Computed values

SiSe2 [P21/c] by GW (G0W0@r2SCAN) → calculated energy band gap 4.0 eV; vs lab value: SiSe2 (phase not stated): band gap 2.4 eV
triclinic O11Sc2Si4 [P-1, no. 2], at p = 6 GPa by r2SCAN+rVV10 → calculated energy band gap 4.5 eV
rhombohedral Se [R-3m, no. 166], at p = 2 GPa by rev-vdW-DF2 → calculated energy band gap 0.0 eV; vs lab value: Se (hexagonal tellurium structure) at ambient pressure: band gap 1.8 eV (298 K)
Ru3Pt2Ni [C2/m] by DFT-PBEsol → calculated energy band gap 0.0 eV
cubic Ba2HgMoO6 [Fm-3m, no. 225] by DFT (LDA) → calculated energy band gap 1.8 eV
tetragonal ordered BaIn2.5Al1.5 [P-4m2, no. 115], +0.75% isotropic strain within the (001) plane by DFT-r2SCAN → calculated energy band gap 0.0 eV
Cu2TiSe2Te [Imm2], -1.5% biaxial strain in the (001) plane by r2SCANh → calculated energy band gap 1.1 eV
Ba2Cu3Se2Te2 [I4/mmm] by DFT-HSE06 → calculated energy band gap 0.0 eV
orthorhombic GaS2SbSe [Cmc2_1, no. 36] by B1WC → calculated energy band gap 2.2 eV
corundum-type Mg4O9Ta2 [P-3c1, no. 165], at p = 3 GPa by DFT-PBEsol → calculated energy band gap 4.2 eV
trigonal Al3As2B3N4 [P3m1, no. 156], -1.5% isotropic strain within the (0001) plane by rev-vdW-DF2 → calculated energy band gap 0.0 eV
TiCu3 [Pm-3m] by SCAN (remark: doubtful: the cell isn't fully relaxed) → calculated energy band gap 0.0 eV
tetragonal ClLaO4Sb2 [P4/mmm, no. 123] by HSE12 → calculated energy band gap 1.7 eV
triclinic C3I6 [P-1, no. 2], at the lattice parameters of C3Br6 by sX-LDA → calculated energy band gap 0.6 eV
C2H4N2Te2 [P21/c], on the lattice of C2H4N2Se2 by DFT (LDA) → calculated energy band gap 0.7 eV
cubic AlCo7 [Fm-3m, no. 225] by SCAN → calculated energy band gap 0.0 eV